DFT results

## otherwise H-terminated Si0.75Ge0.25(001)-(2×1), reaction Si2H6(g) → SiH3* + SiH3* (dissociative adsorption) at the two atoms of one dimer (bare Si and bare Si), 2.41 nm² cell
rev-vdW-DF2//r2SCAN+rVV10 results
remark: not checked against measurements; one random arrangement of the alloy
pre-reaction adsorption energy, negative when bound: -0.41 eV
reaction energy ΔE, separated reactants → product: -2.48 eV

## unmodified (10-10) surface of B4-type (wurtzite) ZnO, ligand transfer O* + COCl2 → O-COCl* + Cl*, which hands Cl to a top Zn atom (originally bonded to 3 O), 1.34 nm² cell
ωB97M-V//r2SCAN+rVV10 results
remark: not checked against measurements
binding energy of the reactant on the surface before reaction (negative if bound): -0.83 eV
ΔE_rxn (separated reactants → product): -3.25 eV